DFT results

When a surface O atom (bonded to H and Hf; accepting an H bond from O; level with the surface's top heavy atom; one of 3 alike) of hydroxylated (1̄11) surface of monoclinic HfO₂ with 2.3 terminal and 2.3 bridging OH groups per nm² is calculated with PBEsol ΔSCF on r2SCAN+rVV10 geometries (remark: its lab check passed, but had no case like this), the O 1s core ionization energy (vacuum-level reference, calibrated using one measured peak) is 536.02 eV and the O 1s binding energy shift relative to the substrate peak is 0.67 eV.
When an O atom (in C3H9HfO3; bonded to C and Hf, and to Si of the surface) of reacted Hf(OMe)4 (split into C3H9HfO3 (on O and Si) and CH3O (on Si)) on dried amorphous SiO2, with strained, exposed Si and 1.4 free OH per nm² (coverage 0.69 per nm²) is calculated with PBEsol ΔSCF on r2SCAN+rVV10 geometries (remark: its lab check passed, but had no case like this; one small patch, and a learned potential made the glass; the surface is metastable, as it has a lower form; other products may be lower), the O 1s core-level binding energy (CLBE, from the surface's pre-adsorption vacuum level, aligned to one measured peak) is 539.13 eV and the O 1s binding energy shift relative to the substrate peak is 0.95 eV.
When an O atom (in C4H10AlO; bonded to C and Al; accepting an H bond from O) of the adsorbed product of the step O-H* + AlMe2(OiPr) → O-AlMe(OiPr)* + CH4 on (0001)-oriented α-Al₂O₃ with its surface hydroxylated to 15.3 bridging OH per nm² (surface coverage 0.73 nm⁻²) is calculated with PBEsol ΔSCF on r2SCAN+rVV10 geometries (remark: its lab check passed, but had no case like this; the product may have lower forms), the O 1s core-level binding energy (CLBE, from the surface's pre-adsorption vacuum level, aligned to one measured peak) is 535.01 eV and the O 1s binding energy shift relative to the substrate peak is 0.67 eV.